Simulation summary

At the HSE06 level, Ag1 Ga1 S1 Se1 [I212121, No. 24] shows a formation energy of -0.6 eV/atom.
At the HSE06 level, Ni4 W1 [I4/m, No. 87] (-2.4% uniaxial strain along [110]) shows a calculated band gap of 0.0 eV.
According to PET-OMAD-S (machine-learned potential), Ca2CuO3 [Immm] has a bulk modulus of 119 GPa.
At the rVV10 level, Mg2 O2 Pb1 S2 Sr1 [P3m1, No. 156] shows a formation energy of -2.0 eV/atom.
At the AM05 level, Al3 As4 B3 Sb2 [P3m1, No. 156] (+1.5% biaxial strain in the (0001) plane) shows a calculated band gap of 0.0 eV.
At the N12 level, Au1 Cu3 I4 [P-43m, No. 215] shows a formation energy of -0.1 eV/atom.
According to revPBE0, Be3 Cd1 Se1 Te3 [R3m, No. 160] (at 2 GPa) has a calculated smallest direct gap of 3.534 eV.
At the BEEF-vdW level, As1 La1 N1 Ru1 [P4/nmm, No. 129] shows a density of states within about 0.2 eV of the Fermi level of 0.411 states/eV per atom.
At the r2SCAN+D3(BJ)-ATM level, K4PdPtS4 [Cm] (remark: doubtful) shows a hole mass (harmonic mean over directions) of 1.428 m_e.
According to GAM, Ba4AsP [P4/mmm] has a formation energy of -0.5 eV/atom.
According to PBEsol, Mg2 N3 Ta1 [C2/m, No. 12] has a static dielectric constant of 54.
At the PET-OMAD-S (machine-learned potential) level, ordered AlP0.6As0.4 [Imm2, No. 44] shows a shear modulus (Hill average) of 39.50 GPa, a Young's modulus (Hill average) of 101.2 GPa, a Poisson's ratio (Hill average) of 0.281, a Vickers hardness (empirical estimate) of 5.964 GPa, a longitudinal speed of sound in a polycrystal of 6.649 km/s and a transverse speed of sound in a polycrystal of 3.669 km/s.
According to PBEsol, K1 Li1 O1 [Cmce, No. 64] (+1.5% shear strain between [100] and [010]) has a calculated smallest direct gap of 2.602 eV.
At the AM05 level, ZnCd4SeTe4 [Imm2] shows a mean electron effective mass of 0.07 m_e.
According to r²SCAN, Ag3 Cu1 Pd2 Sn2 [Amm2, No. 38] has an electron-phonon coupling constant λ of 0.469 and an electrons' mean free path at 300 K of 7.632 nm.
According to HSE06, Cu2 Mo1 Pt3 [P4/mmm, No. 123] has a calculated band gap of 0.0 eV.